AgNO3 (R3c), Cd substituting for Ag, 25% Cd / PBEsol / cell parameter a 4.987 Å / c lattice constant 17.60 Å / mean dopant–neighbour distance over the 6 closest atoms 2.346 Å / lattice volume change on a per-atom basis -0.551 %
TiTaSi2 (Pmc2_1, orthorhombic) / PBEsol / cell parameter a 3.688 Å / unit-cell parameter b 4.976 Å / c lattice constant 6.420 Å / D_calc 8.034 g/cc / ⟨d_NN⟩ 2.475 Å / minimum interatomic distance 2.391 Å
ReMoS4 (Cm, monoclinic) / PBE+D3(BJ) / cell parameter a 12.15 Å / unit-cell parameter b 3.119 Å / c lattice constant 5.461 Å / D_calc 6.662 g/cc / ⟨d_NN⟩ 2.386 Å / lattice angle β of the conventional cell 98.71 deg
Al3Rh (P4/mmm, tetragonal) / PBE / cell parameter a 2.855 Å / c lattice constant 7.519 Å / D_calc 4.982 g/cc / ⟨d_NN⟩ 2.659 Å / minimum interatomic distance 2.594 Å
baddeleyite-type hafnium oxide, substitutional La on the Hf site, 1 in 8 / PBE / cell parameter a 5.267 Å / unit-cell parameter b 5.266 Å / c lattice constant 5.479 Å / mean dopant–neighbour distance over the 7 closest atoms 2.419 Å / lattice volume change on a per-atom basis 5.875 %
calcite-type gallium borate, substitutional Be on the B site, 1 in 8 / r²SCAN / cell parameter a 4.596 Å / c lattice constant 14.15 Å / mean dopant–neighbour distance over the 3 closest atoms 1.517 Å / lattice volume change on a per-atom basis 0.753 %
Zn5Mg2O7 (R3m, rhombohedral), substitutional Al on the Zn site (site 5 of 5), 1 in 15 / r²SCAN / cell parameter a 3.225 Å / c lattice constant 55.08 Å / mean dopant–neighbour distance over the 4 closest atoms 1.800 Å / lattice volume change on a per-atom basis 0.029 %
WSeTe, substitutional In on the W site in a sheet, 1 in 12 / r²SCAN / cell parameter a 3.486 Å / unit-cell parameter b 6.019 Å / distance between the outermost atomic planes 3.814 Å / mean dopant–neighbour distance over the 6 closest atoms 2.826 Å / ΔA_atom/A_atom 3.175 %
zinc-blende CdTe (F-43m), Sb substituting for Cd, 1 in 16 / PBEsol / cell parameter a 6.534 Å / mean dopant–neighbour distance over the 4 closest atoms 3.009 Å / lattice volume change on a per-atom basis 2.086 %
In4PAs3 (R3m, rhombohedral) / PBE / cell parameter a 4.327 Å / c lattice constant 42.35 Å
wurtzite boron nitride / PBEsol / cell parameter a 2.541 Å / c lattice constant 4.203 Å / D_calc 3.507 g/cc / ⟨d_NN⟩ 1.559 Å / average distance from N to its 4 nearest neighbors 1.563 Å [measured: a = 2.55 Å (wurtzite, 300 K), density 3.49 g/cm³ (wurtzite, 296 K)]
Ag3Al4 (I4/mmm), Au substituting for Ag (next to 12 Ag), 16.7% Au / r²SCAN / cell parameter a 2.848 Å / c lattice constant 28.38 Å / mean dopant–neighbour distance over the 12 closest atoms 2.921 Å / lattice volume change on a per-atom basis 0.124 %